Task: estimate the r²SCAN+D3(BJ) result for a neutral selenium vacancy (next to 1 Hf and 2 Ta) in TaHf3S2Se6 [P2/m, No. 10] (vs. pure elements, 36 atoms/cell).
Answer: formation energy 2.74 eV

Task: estimate the hybrid DFT (HSE06) result for a neutral gold antisite on the scandium site in intermetallic ScPdAuAg [I-4m2, No. 119] (supercell size: 32 atoms).
Answer: density of states within about 0.4 eV of the Fermi energy 0.341 states/eV per atom

Q: What does DFT (r2SCAN) give for a (11-20) slab of nickel gold indium antimonide Ni2AuInSb [P3m1, No. 156] (8.5 Å thick film)?
A: The density of states within about 0.2 eV of the Fermi energy is 0.522 states/eV per atom.

Task: estimate the r²SCAN+SOC result for an intermetallic Ag4Zn(100) slab [C2/m, No. 12] (9.5 Å thick film).
Answer: workfunction 3.97 eV